Computed values

monoclinic C1 Y1 [C2/m]; r2SCAN+rVV10 (remark: the magnetic order is undecided); largest local moment: 0.07 μ_B; saturation magnetic polarisation Js: 0.06 T; spin polarization ratio at the Fermi energy (absolute value): 25 %
Fe3Pd4Al8 [I4/mmm]; r²SCAN; largest local moment: 2.06 μ_B; saturation magnetic polarisation Js: 0.08 T; spin polarization ratio at the Fermi energy (absolute value): 11 %; E(lowest non-FM order) − E(FM): -101.4 meV per magnetic atom
Mg10Mn2V3O15 [Cm]; r2SCAN+U; cell volume per atom: 10 Å³ per atom
Cr2SiO4 [Fddd]; r²SCAN; largest local moment: 2.88 μ_B; saturation magnetic polarisation Js: 0.00 T; E(lowest non-FM order) − E(FM): -220 meV per magnetic atom